DFT results

AlSeCl in P-1 was studied in r²SCAN+D3(BJ), where its max. Γ phonon freq. (computed cell) equals 560.2 cm^-1.
CuAgHgSnS4 in I-4 was studied in DFT (LDA), where its max. Γ phonon freq. (computed cell) equals 334.0 cm^-1 and its ΔH_mix relative to Cu₂HgSnS₄ (I4̄2m) and Ag₂HgSnS₄ (I4̄2m) equals -3.801 meV atom⁻¹.
Within DFT-PBEsol, Zn₃HgS₄ (zinc mercury sulfide) in P4̄3m, No. 215 is found to have a max. Γ phonon freq. (computed cell) of 315.1 cm^-1 and a ΔH_mix relative to ZnS (F4̄3m) and HgS (F4̄3m) of 16.77 meV atom⁻¹.
Bi₃SbTe₆ in Cm, No. 8 was studied in rVV10, where its max. Γ phonon freq. (computed cell) equals 144.5 cm^-1 and its ΔH_mix relative to Bi₂Te₃ (R3m) and Sb₂Te₃ (R3m) equals 0.856 meV atom⁻¹.
Within DFT-PBEsol, the La-Ni-Pt-Bi compound La₂NiPtBi₂ in P4̄m2, No. 115 is found to have a max. Γ phonon freq. (computed cell) of 158.4 cm^-1 and a ΔH_mix relative to LaNiBi (F4̄3m) and LaPtBi (F4̄3m) of 11.13 meV atom⁻¹.
B2 TiRu in Pm-3m was studied in DFT-r2SCAN, where its max. Γ phonon freq. (computed cell) equals 295.8 cm^-1, its Poisson's ratio ν_H in the Hill approximation equals 0.279, its speed of sound (longitudinal, polycrystalline) equals 6.750 km/s, its v_t (polycrystal) equals 3.740 km/s and its Debye temperature derived from elastic moduli equals 508.8 K.
Cs2KRbTe2 in P-4m2 was studied in DFT-PBEsol, where its max. Γ phonon freq. (computed cell) equals 92.35 cm^-1 and its ΔH_mix relative to CsRbTe (F4̄3m) and CsKTe (F4̄3m) equals 0.441 meV atom⁻¹.
Within PET-MAD-S 1.6 (machine-learned potential), the La-Hf-Ga compound LaHfGa₂ in Cmmm, No. 65 is found to have a max. Γ phonon freq. (computed cell) of 188.4 cm^-1.
Ba2SnPb3O6 in P1 was studied in DFT-r2SCAN, where its max. Γ phonon freq. (computed cell) equals 566.3 cm^-1 and its ΔH_mix relative to BaSn₂O₃ (C2/c) and BaPb₂O₃ (C2/c) equals -4.619 meV atom⁻¹.
Within DFT (LDA), BiTeBr in P2₁/m, No. 11 is found to have a max. Γ phonon freq. (computed cell) of 159.2 cm^-1.
Within DFT-PBEsol, Sr4PbTe5 in I4/m is found to have a max. Γ phonon freq. (computed cell) of 130.5 cm^-1 and a reciprocal of the direction-averaged inverse hole effective mass of 0.864 m_0.
Within DFT-PBEsol, RbCdSbBr6 in P312 is found to have a max. Γ phonon freq. (computed cell) of 177.4 cm^-1.